With rev-vdW-DF2 with HSE06 band edges, we obtain for an interstitial potassium atom (Kᵢ) in ordered Ga₀.₅Al₀.₅Sb [P4̄m2, tetragonal] (ordered alloy, elemental reference states for all atomic chemical potentials) (remark: a lower state may be missing; not checked against measurements) an E_form (EF at midgap) of 1.15 eV and a q minimizing the formation energy E_f(q) at EF = Eg/2 above the VBM of 1 e.

Calculations on phosphorus at the oxygen position (P_{O}) in monoclinic gallia (Wyckoff position 4i, 3-fold coordinated by Ga at 1.87 Å on average, Δμi = 0 for all elements (elemental references)) with rev-vdW-DF2 with HSE06 band edges (remark: an unsure finite-size correction; not checked against measurements) yield an E_form (EF at midgap) of 4.35 eV and a q minimizing the formation energy E_f(q) at EF = Eg/2 above the VBM of 5 e.

Calculations on silver at the silicon position (Ag_{Si}) in hafnon (hafnium orthosilicate) (μi = μi(pure element) for every species) with r²SCAN with HSE06 band edges (remark: not converged with the cell's size; not checked against measurements) yield an E_form (EF at midgap) of 10.89 eV and a q minimizing the formation energy E_f(q) at EF = Eg/2 above the VBM of -2 e.

Calculations on an interstitial chromium atom (Crᵢ) in ordered In₀.₅Al₀.₅P [P4̄m2, tetragonal] (μi = μi(pure element) for every species) with rev-vdW-DF2 with HSE06 band edges (remark: a lower state may be missing; not checked against measurements) yield an E_form (EF at midgap) of 1.95 eV and a q minimizing the formation energy E_f(q) at EF = Eg/2 above the VBM of 1 e.